First-principles data

Within r2SCAN on r2SCAN+rVV10 geometries, a C atom (bonded to H and 2 C; one of 2 alike) of intact adsorbed CoCp(CO)2 on clean Al(111) (adsorption density 0.91 nm⁻²) (remark: partly dissociated, with a bond stretched by over 18%) is found to have a Bader charge of C (ground state) of -0.10 e, a Bader charge of C (with the core hole, counting its charge) of -1.24 e, an adsorbate's gain of Bader electrons with the core hole (which overstates the charge transfer) of 0.66 and a range of the initial-state C 1s shifts over the like atoms (highest less lowest) of 0.22 eV.
Within r2SCAN on r2SCAN+rVV10 geometries, a C atom (in C4F3; bonded to F and C, and to N of the surface) of reacted hexafluorobutadiene (split into 3 × F (on Al) and C4F3 (on Al and N)) on clean AlN(10-10) slab (adsorption density 1.08 nm⁻²) (remark: other products may be lower) is found to have a Bader charge of C (ground state) of 1.49 e.
Within r2SCAN on r2SCAN+rVV10 geometries, a C atom (bonded to 3 H and C; C-C 1.49 Å) of intact adsorbed acetylacetone (enol) on pristine β-Ga2O3(010) (adsorption density 0.73 nm⁻²) (remark: the surface is metastable, as it has a lower form; at best metastable, as a reacted form is lower; a bond of the surface opens) is found to have a Bader charge of C (ground state) of -0.07 e, a Bader charge of C (with the core hole, counting its charge) of -1.15 e and an adsorbate's gain of Bader electrons with the core hole (which overstates the charge transfer) of 0.20.
Within r2SCAN on r2SCAN+rVV10 geometries, a C atom (bonded to 3 H and N; one of 4 alike) of intact adsorbed Zr(NEtMe)4 on clean m-ZrO2(-111) (adsorption density 0.75 nm⁻²) is found to have a Bader charge of C (ground state) of 0.41 e, a Bader charge of C (with the core hole, counting its charge) of -0.74 e, an adsorbate's gain of Bader electrons with the core hole (which overstates the charge transfer) of 0.13 and a range of the initial-state C 1s shifts over the like atoms (highest less lowest) of 0.24 eV.
Within r2SCAN on r2SCAN+rVV10 geometries, a C atom (bonded to 3 H and Al) of intact adsorbed AlMeCl2 on Si-terminated bare CoSi2(111) surface (outermost trilayer Si-Co-Si) (adsorption density 0.91 nm⁻²) (remark: at best metastable, as a reacted form is lower) is found to have a Bader charge of C (ground state) of -0.73 e, a Bader charge of C (with the core hole, counting its charge) of -1.37 e and an adsorbate's gain of Bader electrons with the core hole (which overstates the charge transfer) of 0.45.
Within r2SCAN on r2SCAN+rVV10 geometries, a C atom (in C6H18N3Zr; bonded to 3 H and N; one of 6 alike) of the adsorbed product of the step Zr(NMe2)4 → Zr(NMe2)3* + NMe2* on bare TiN(100) (coverage 0.86 per nm²) (remark: the program warned about the relaxation's electronic state; the product may have lower forms) is found to have a Bader charge of C (ground state) of 0.33 e and a range of the initial-state C 1s shifts over the like atoms (highest less lowest) of 0.67 eV.
A C atom (in CH3O; bonded to 3 H and O) of reacted MeOH (split into CH3O (on Ti) and H (on Ti)) on bare Ti(0001) (coverage 0.84 per nm²) was studied in r2SCAN on r2SCAN+rVV10 geometries (remark: other products may be lower), where its Bader charge of C (ground state) equals 0.37 e, its Bader charge of C (with the core hole, counting its charge) equals -0.64 e and its adsorbate's gain of Bader electrons with the core hole (which overstates the charge transfer) equals 0.46.
A C atom (in a molecule with no bond to the surface; bonded to 2 H, N and C) of intact adsorbed (3-aminopropyl)triethoxysilane on α-cristobalite SiO2(101) with 2.4 OSiMe3 and 2.4 OH per nm² (coverage 0.61 per nm²) was studied in r2SCAN on r2SCAN+rVV10 geometries (remark: one of several forms of this termination), where its Bader charge of C (ground state) equals 0.39 e, its Bader charge of C (with the core hole, counting its charge) equals -0.73 e and its adsorbate's gain of Bader electrons with the core hole (which overstates the charge transfer) equals 0.09.
A complex of C at the P position and a P-on-In antisite defect (C_P–P_In) in zincblende InP (space group F-43m, no. 216) (charge -1, atom: C with 1 P at 1.73 Å and 3 In at 2.32 Å, part of the defect) was studied in r2SCAN, where its Bader charge of C (ground state) equals -1.57 e.
A C atom (in a molecule with no bond to the surface; bonded to H, 2 C and Ru; C-C 1.44 to 1.52 Å, C-Ru 2.15 Å; one of 4 alike) of intact adsorbed (benzene)(1,3-cyclohexadiene)ruthenium on amorphous Al2O3 with a surface OH density of 7.2 nm⁻² (adsorption density 0.90 nm⁻²) was studied in r2SCAN on r2SCAN+rVV10 geometries (remark: one small patch, and a learned potential made the glass; the surface is metastable, as it has a lower form), where its Bader charge of C (ground state) equals -0.10 e, its Bader charge of C (with the core hole, counting its charge) equals -1.13 e, its adsorbate's gain of Bader electrons with the core hole (which overstates the charge transfer) equals 0.07 and its range of the initial-state C 1s shifts over the like atoms (highest less lowest) equals 0.48 eV.
Within r2SCAN on r2SCAN+rVV10 geometries, a C atom (in C4F6; bonded to 2 F and 2 C; one of 2 alike) of reacted hexafluorobutadiene (rearranged) on bare TiO2 anatase (101) surface (adsorption density 0.86 nm⁻²) (remark: other products may be lower) is found to have a Bader charge of C (ground state) of 1.31 e, a Bader charge of C (with the core hole, counting its charge) of 0.33 e, an adsorbate's gain of Bader electrons with the core hole (which overstates the charge transfer) of 0.06 and a range of the initial-state C 1s shifts over the like atoms (highest less lowest) of 0.17 eV.
Within r2SCAN on r2SCAN+rVV10 geometries, a C atom (bonded to H, 2 C and Ru; one of 2 alike) of intact adsorbed tricarbonyl(1,3-cyclohexadiene)ruthenium on clean Cu(111) (adsorption density 1.14 nm⁻²) (remark: partly dissociated, with a bond stretched by over 18%; at best metastable, as a reacted form is lower) is found to have a Bader charge of C (ground state) of -0.08 e, a Bader charge of C (with the core hole, counting its charge) of -1.18 e, an adsorbate's gain of Bader electrons with the core hole (which overstates the charge transfer) of 0.85 and a range of the initial-state C 1s shifts over the like atoms (highest less lowest) of 0.08 eV.
Within r2SCAN on r2SCAN+rVV10 geometries, a C atom (in C8H21HfO4; bonded to 2 H, O and C; C-O 1.41 Å, C-C 1.52 Å; one of 3 alike) of reacted Hf(OEt)4 (turned into C8H21HfO4 (with H from the slab, on Ru)) on ruthenium (0001) bearing a complete H adlayer in the fcc positions (adsorption density 0.63 nm⁻²) (remark: other products may be lower) is found to have a Bader charge of C (ground state) of 0.57 e, a Bader charge of C (with the core hole, counting its charge) of -0.52 e, an adsorbate's gain of Bader electrons with the core hole (which overstates the charge transfer) of 0.31 and a range of the initial-state C 1s shifts over the like atoms (highest less lowest) of 0.24 eV.
Within r2SCAN, C trapped at a vacancy of N in NbN (space group P-6m2) (C next to 6 Nb and 2 N) is found to have a Bader charge of C of -1.60 e and a Bader volume of C of 10.6 Å³.
Within r2SCAN on r2SCAN+rVV10 geometries, a C atom (bonded to 2 H, N and C; one of 4 alike) of intact adsorbed Hf(NEtMe)4 on bare NiSi(010), in the setting Pnma, whose b is the shortest axis (coverage 0.44 per nm²) (remark: the thin slab distorts; the surface is metastable, as it has a lower form) is found to have a Bader charge of C (ground state) of 0.42 e and a range of the initial-state C 1s shifts over the like atoms (highest less lowest) of 0.43 eV.
A C atom (bonded to 3 H and C; one of 3 alike) of intact adsorbed NEt3 on clean Co(0001) (adsorption density 1.19 nm⁻²) was studied in r2SCAN on r2SCAN+rVV10 geometries, where its Bader charge of C (ground state) equals 0.01 e and its range of the initial-state C 1s shifts over the like atoms (highest less lowest) equals 0.14 eV.